DFT results

crystal  space group  functional  mean distance from the Br site to its 3 nearest neighbours [Å]
LiScN₂Br₂  P2₁/c, #14  DFT (PBEsol)  2.681